First-principles data

compound, symmetry, system, theory, remark, result
bare Ru(0001), -, "reaction [C5H9O2]* + HfCl4 → Cl* + [C5H9O2]HfCl3* at a full inhibitor layer of pivalic acid (bound by tBuCOOH → C5H9O2* + ½ H2; 3.8 per nm²), 1.57 nm² cell", r2SCAN+rVV10, not checked against measurements; the top may be a constrained point on the way into the layer, apparent activation energy relative to the separated reactants 0.43 eV
niobium (Nb), Im-3m, Al impurity, RPBE on r2SCAN geometries, the same calculation in r2SCAN missed its lab check on differences between solutes, "activation energy for vacancy-mediated diffusion at equilibrium, referenced to the most stable site 3.09 eV"
nitrogen adatom on NH-precovered iridium (111) (7.8 × 10¹⁴ NH per cm²), -, lateral cell area: 1.03 nm², rev-vdW-DF2, this method missed its lab check on clean surfaces, reaction energy of formation from gaseous NH3 and gaseous H2 1.44 eV; ΔΔE_ads vs. clean surface (positive = weaker binding) 0.95 eV
TaC, Fm-3m, "interstitial Cl, most stable site, Cl takes a site of C and pushes that atom out, Cl next to 6 C and 6 Ta, host C displaced off the lattice sites", r2SCAN meta-GGA, -, smallest ħω of the three localized Cl modes in a rigid host lattice 36 meV; intermediate ħω of the three localized Cl modes in a rigid host lattice 39 meV; highest vibrational mode energy ħω of Cl (host atoms fixed) 45 meV
the gas-phase ion-pair formation e⁻ + SnBr → Sn⁺ + Br⁻ + e⁻, -, -, r2SCAN-D4//ωB97X-D3(BJ), not checked against measurements, thermodynamic threshold energy at 0 K 7.40 eV
wurtzite beryllium oxide, P6_3mc, "Be vacancy, lowest formation energy configuration for each q", HSE06 hybrid DFT, not checked against measurements, "hydrostatic strain-induced shift in formation energy for charge state q = 0 at ΔV/V = -1.5% 55 meV; hydrostatic strain-induced shift in formation energy for charge state q = 0 at ΔV/V = +1.5% -64 meV; E_form(ε_biax = -2%) − E_form(ε_biax = 0), (001) plane, q = 0 129 meV; E_form(ε_biax = +2%) − E_form(ε_biax = 0), (001) plane, q = 0 -208 meV; formation energy at -1% strain under [100] uniaxial stress relative to the unstrained crystal, charge state 0, energetically most favourable orientation 11 meV; formation energy at +1% strain under [100] uniaxial stress relative to the unstrained crystal, charge state 0, energetically most favourable orientation -62 meV"
tetragonal (P42/nmc) Hf0.5Zr0.5O2:Lu with Lu at a cation-site fraction of 6.25% and compensating V_O at an O-site fraction of 1.56%, -, "in-plane lattice fixed to the polar phase's (111) plane at -2% biaxial strain, most stable orientation of this phase, one Hf15Zr15Lu2O63 special quasirandom structure", r2SCAN+rVV10, "the tetragonal cell is distorted, and is tetragonal only on average", mean Bader charge on Lu atoms 2.23 e; mean Bader charge on Hf atoms 2.73 e; mean Bader charge on Zr atoms 2.69 e; mean Bader charge on O atoms -1.36 e
ordered InAs0.25P0.75, P-43m, "H interstitial defect, chemically ordered alloy", r2SCAN+rVV10, -, "nearest-neighbour H–P distance, charge state +1 1.40 Å; nearest-neighbour H–In distance, charge state -1 2.13 Å"